[rev-vdW-DF2//r2SCAN+rVV10] bare germanium (001) wafer surface, 2×1 reconstructed, neutral As atom on Ge's site, 1.28 nm² slab cell (remark: r2SCAN+rVV10 missed its lab check): segregation energy from the ninth atomic layer to the sixth atomic layer (negative if favourable) = -0.13 eV
[rev-vdW-DF2] the reaction AlH2(acac)* → AlH(acac)* + H* on Al-terminated RuAl(100), acac: acetylacetonate (remark: this method missed its lab check): activation barrier from the adsorbed reactant = 0.65 eV, energy of the transition state relative to the gas-phase reactant = -2.28 eV
[r2SCAN meta-GGA] amorphous In-Ga-Zn oxide (In:Ga:Zn = 3:1:1), O atom (bonded to 2 In, 1 Ga and 1 Zn; 3.56 Å from the defect) at an O vacancy (charge 0; the missing O was bonded to 2 In and 1 Zn; nearest metals In at 1.3 Å, In at 2.2 Å, Zn at 2.8 Å, Ga at 3.2 Å and In at 3.5 Å) (remark: not checked against measurements; a learned potential made the glass; includes a lasting rearrangement of the glass; with the core hole its sign may differ): initial-state O 1s binding-energy shift (relative to its element's mean in the defect-free film) = 0.03 eV, initial-state O 1s binding-energy shift (relative to the same atom without the defect) = -0.27 eV
[RPBE] N3≡Si• dangling bond near the Si3N4/GaN polar-face interfaces, 1.0 Å into the amorphous Si3N4 from interface 2, the N face, (000-1), of GaN against Si3N4, total charge 0, reaction: Si• + H2O → Si-OH + H (remark: one path at one site in one model; the released atom ends up bonded, not free; not checked against measurements): energy of the initial state relative to the neutral dangling bond alone and H2O in the gas = 1.36 eV
[HSE06 on r2SCAN geometries] non-crystalline InGaZnO4, O atom (bonded to 1 Ga and 3 Zn; 2.68 Å from the defect) at an O vacancy (charge +2; the missing O was bonded to 2 In and 2 Zn; nearest metals Zn at 2.0 Å, In at 2.2 Å, In at 2.5 Å, Zn at 2.6 Å and Ga at 3.1 Å) (remark: such values missed their lab check; a learned potential made the glass; includes a lasting rearrangement of the glass): quadrupole coupling C_Q of ¹⁷O = -4.74 MHz
[r2SCAN-D4//PBE0-D3(BJ)] gas-phase reaction AlH2Cp → AlH + CpH (remark: the same calculation in ωB97M-V missed its lab check): reaction enthalpy at 298 K = 228.4 kJ/mol
[ωB97X-D3(BJ)] gaseous MoCp(allyl)(CO)2, name: (allyl)dicarbonyl(cyclopentadienyl)molybdenum: zero-point energy = 4.770 eV
[r2SCAN molecular dynamics] clean W(100), one impact of a neutral 25 eV He atom, target at 0 K, bombarded at normal incidence, line of incidence 0.42 Å from W in the surface plane and 1.76 Å from W 1.5 Å beneath it, depth zero at the highest host atom, negative on the vacuum side (remark: one trajectory, not a mean): depth of the projectile (at 0.4 fs) = -3.47 Å, depth of the projectile (at 2.2 fs) = -2.82 Å, depth of the projectile (at 4.1 fs) = -2.17 Å, depth of the projectile (at 6 fs) = -1.52 Å, depth of the projectile (at 8.5 fs) = -0.88 Å, depth of the projectile (at 11 fs) = -1.12 Å
[PBE0-D3(BJ)] gas-phase reaction Sn(vinyl)Cl3 → SnHCl3 + C2H2: magnitude of the transition state's imaginary frequency = 1029 cm-1, C-H distance in the transition state (breaking bond) = 1.647 Å, Sn-C distance in the transition state (breaking bond) = 2.336 Å, Sn-H distance in the transition state (forming bond) = 1.812 Å
[HSE06 hybrid DFT] Ge, lattice vacancy, at the measured lattice, charge -2, spin 1, about C3v symmetry, nucleus: Ge with 4 Ge at 2.46 to 2.52 Å, 4.44 Å from the atom with the most spin, mean of 3 alike (remark: the ground state is unsure; probably depends on the cell's size; sensitive to the k-mesh): net spin on the atom (in its Voronoi cell) = 0.018 electrons, net s spin on the atom (in its PAW sphere) = 0.002 electrons, net p spin on the atom (in its PAW sphere) = 0.010 electrons
[r2SCAN meta-GGA] Si-doped GaN (P63mc, 2.08% of N sites substituted, 9.2×10²⁰ cm⁻³), periodic charge-neutral doping, pristine r2SCAN lattice constants, SOC not included (remark: not checked against measurements; the valence band edge is ill-defined): calculated mean energy of the majority-spin impurity band in the gap (above the valence band edge) = 0.59 eV, calculated bottom of the majority-spin impurity band in the gap (above the valence band edge) = 0.46 eV, calculated top of the majority-spin impurity band in the gap (above the valence band edge) = 0.65 eV, filling of the majority-spin impurity band in the gap = 100 %, share on Si of the majority-spin impurity band in the gap = 21 %, share on Si's neighbors of the majority-spin impurity band in the gap = 25 %
[r2SCAN-D4//ωB97X-D3(BJ)] gas-phase reaction Hf(N(CH3)2)4 + cyclo[NHSiH2NHSiH2] → Hf(cyclo[NSiH2NHSiH2])(N(CH3)2)3 + HN(CH3)2, second reactant: a molecular model of a silazane ring of two Si; surface modeled: silicon nitride (remark: not checked against measurements; a structure keeps a stray imaginary mode): reaction enthalpy at 298 K = -32.8 kJ/mol
[r2SCAN on r2SCAN+rVV10 geometries] glassy Hf2Si2O5N2, reaction Si-O + HF → Si-F + H-O of one molecule with one Si-O bond, at one 1.59 Å bond picked as typical, with the attacked Si bonded to 2 O and 2 N, and the leaving O to 1 Si and 1 Hf at an angle of 171° to the bond (remark: barely checked against measurements; a learned potential made the glass; other bonds change too; probably about 0.2 eV too low, to judge by coupled cluster on molecules; the search is unsure in glasses with a metal; includes the molecule's move from another atom, where it may react more easily; the attacked bond doesn't fully break): activation barrier (from the molecule's lowest state beside the bond) = 1.44 eV
[rev-vdW-DF2] inward diffusion of H at the Al-terminated γ-TiAl(110) surface, indices of the four-atom cell, 1.5 H atoms/nm², from its most stable site on the surface to that up to 2.15 Å deep (remark: not checked against measurements): overall barrier (without zero-point energy) = 0.94 eV, zero-point correction to the barrier = 0.02 eV, rate prefactor (300 °C) = 8.7e+12 s⁻¹
[rev-vdW-DF2] the reaction AlF2* → AlF* + F* on Ir(111) (remark: this method missed its lab check): activation barrier from the adsorbed reactant = 1.25 eV
[r2SCAN+rVV10//rev-vdW-DF2] SiF3I adsorbed on Si/Ti-terminated C54-TiSi2(131) (axes a < b < c) (remark: the same calculation in rev-vdW-DF2 missed its lab check): adsorption energy (negative if bound) = -0.95 eV, formation energy (against HF(g), SiH4(g), HI(g) and H2(g)) = -5.68 eV
[r2SCAN with HSE06 band edges] MgO, substitutional Ge impurity at the Mg site (remark: such peaks were too low in GaN): emission peak if radiative (hole capture at charge 0) = 2.32 eV
[ωB97M-V/SMD//B3LYP-D4] the aqueous cleavage of the Si-O bond of Si(CH2NH2)(OH)2-OSiH3 (a cluster model of a low-k film or a silane's monolayer) by acid hydrolysis with H3O⁺, 3 further explicit waters, etchant at 1 mol/L, associative path (remark: this method missed its lab check): Gibbs energy of the reactant complex relative to the separated reactants (25 °C) = -61.0 kJ/mol, Gibbs energy of the intermediate relative to the separated reactants (adduct, 25 °C) = 8.6 kJ/mol, Gibbs energy of the product complex relative to the separated reactants (25 °C) = -46.6 kJ/mol
[r2SCAN+rVV10] vacuum-separated HfO2 (001) slab containing 6 cation planes and constructed from the antipolar orthorhombic structure (space group Pbca), indexing cell 10.0 × 5.2 × 5.0 Å, biaxial strain: -1.5%, adsorbates: none (remark: not checked against measurements): mean bond length in cation layer 1 (counted from the surface, mean of both faces) = 2.069 Å, mean bond length in cation layer 2 (counted from the surface, mean of both faces) = 2.117 Å, mean bond length in cation layer 3 (counted from the surface, mean of both faces) = 2.119 Å
[r2SCAN+rVV10] bare Ru(0001), reaction HfCp(OMe)3 → C8H13HfO3* + H* (by C-H scission; HfCp(OMe)3 = (cyclopentadienyl)trimethoxohafnium) at a full inhibitor layer of (dimethylamino)trimethylsilane (bound by SiMe3(NMe2) → SiC5H14N* + ½ H2; 1.9 per nm²), less one molecule per cell,, 1.57 nm² cell (remark: not checked against measurements): reaction energy (from the separated reactants to the adsorbed products) = -2.72 eV
[r2SCAN+rVV10] I/Cu(110) with 11.2 I atoms nm⁻² adsorbed on the originally clean surface, lateral cell area of 0.72 nm² (remark: a rebuilt layer, which a real surface needn't reach): number of broken back bonds in the cell = 18
[HSE06 hybrid DFT] AlN, substitutional Ti impurity at the Al site (remark: this method missed its lab check on levels): zero phonon line (hole capture at charge 0) = 3.55 eV, relaxation energy (hole capture at charge 0) = 0.82 eV, mean phonon energy (hole capture at charge 0) = 87 meV, lower bound on the Huang Rhys factor (hole capture at charge 0) = 9.4, classical barrier to nonradiative capture (hole capture at charge 0) = 2.25 eV, emission peak if radiative (hole capture at charge 0) = 2.72 eV
[r2SCAN-D4/SMD//B3LYP-D4] Si-O acid hydrolysis of Si(OCH2CH3)3-OCH2CH3 by H3O⁺(aq), 3 additional explicit H₂O, etchant at 1 mol L⁻¹, associative reaction path (remark: this method missed its lab check; probably too high, as the hydronium must stay beside the bond): Gibbs energy barrier at 25 °C (largest rise from the reactants or any minimum reached first) = 81.1 kJ/mol, log10 of the Eyring rate per bond in s⁻¹ (25 °C, 1 mol/L of etchant) = -1.4
[PBEsol + Kubo-Greenwood] Al (Fm-3m), phosphorus atoms randomly occupying aluminum lattice sites, 5.8 defects per 100 lattice sites, static lattice, directionally averaged (remark: not checked against measurements): residual resistivity = 11.6 μΩ cm, residual resistivity per defect concentration = 2.0 μΩ cm per % of sites
[RPBE + defect scattering theory] CoSi2 (Fm-3m), off-center W on Co's site (remark: not checked against measurements): residual resistivity in the dilute limit = 21.4 μΩ cm per at.%
[PBEsol ΔSCF on r2SCAN+rVV10 geometries] amorphous SiO2 with 4.1 OH per nm², C atom (in a molecule with no bond to the surface; bonded to H and 2 C; one of 5 alike) of intact adsorbed benzaldehyde, coverage 0.69 per nm² (remark: its lab check passed, but had no case like this; one small patch, and a learned potential made the glass; the surface is metastable, as it has a lower form; at best metastable, as a reacted form is lower): core-level C 1s binding energy (from the vacuum level of the adsorbate-free surface, calibrated to one measured line) = 290.26 eV
[dielectric-dependent range-separated hybrid r2SCAN] adatom of H on free-standing monolayer MoS2 (2H) under 2% biaxial compression (remark: such values missed their lab check): transition level above valence band (+1/0) = 1.47 eV, transition level below conduction band (+1/0) = 1.54 eV, transition level relative to the vacuum level (+1/0) = -5.10 eV, transition level above valence band (0/-1) = 2.34 eV, transition level below conduction band (0/-1) = 0.67 eV, transition level relative to the vacuum level (0/-1) = -4.23 eV
[PBE0-D3(BJ)//ωB97X-D3(BJ)] gas-phase dissociative electron attachment e⁻ + nPrSH → CH3CH2CH2S⁻ + H, parent molecule: 1-propanethiol (remark: not checked against measurements): thermochemical threshold energy at 0 K = 1.74 eV
[harmonic transition-state theory on optB88-vdW//rev-vdW-DF2] conversion of Ta(CH3CH(CH2)CH3)F4* + H* to TaF4* + CH3CH(CH3)CH3* over the Al-terminated (110) surface of Al3Ta (remark: the same calculation in rev-vdW-DF2 missed its lab check on barriers; a lower minimum lies just before the saddle): log10 of the forward rate constant in s⁻¹ (200 °C, per site at unit coverages) = 9.2, log10 of the forward rate constant in s⁻¹ (300 °C, per site at unit coverages) = 10.0, log10 of the forward rate constant in s⁻¹ (400 °C, per site at unit coverages) = 10.5
[r2SCAN+rVV10] a 2-atom Al cluster on bare TiN(100), lowest flat-lying form: shortest Al-Al distance within the cluster = 2.77 Å, shortest distance to a surface N atom = 1.94 Å, net Bader charge on the cluster = 0.66 e, net Hirshfeld spin moment on the cluster = 0.0 μB, adhesion energy against the free cluster frozen in this shape (positive if bound) = 4.87 eV
[B2GP-PLYP-D3(BJ)//ωB97X-D3(BJ)] the gas-phase dissociative electron attachment e⁻ + Ir(CO)(NH3) → Ir(CO)⁻ + NH3 (remark: not checked against measurements; includes a large, rough spin-orbit shift): thermochemical threshold energy at 0 K = 0.35 eV
[PW6B95-D3(BJ)//ωB97X-D3(BJ)] the gas-phase protolysis Co(acac)2 + HCl → Co(acac)Cl + Hacac, Hacac: acetylacetone (enol), acac: acetylacetonate (remark: the same calculation in ωB97M-V missed its lab check on transition metals' reaction enthalpies): reaction enthalpy at 298 K = 34.6 kJ/mol